First-principles data

According to r2SCAN+U, with a whole hole, Ni5(SeO3)4Br2 (P-1) (element: O, hole: whole) has a r2SCAN+U O K-edge energy at the first inflection point of 531.8 eV, an O K-edge first peak position (r2SCAN+U) of 532.48 eV, a r2SCAN+U O K-edge XANES first-peak cross-section of 1.611 Mb and an E_peak of the most intense O K-edge NEXAFS feature (r2SCAN+U) of 532.5 eV.
At the r2SCAN+U, with a whole hole level, Cu6CrO8Br (Fm-3m, no. 225) (element: O, hole: whole) (remark: may be 1 to 2 eV off in a magnet with no gap) shows a r2SCAN+U O K-edge energy at the first inflection point of 529.3 eV, an O K-edge first peak position (r2SCAN+U) of 530 eV and an E_peak of the most intense O K-edge NEXAFS feature (r2SCAN+U) of 535.6 eV.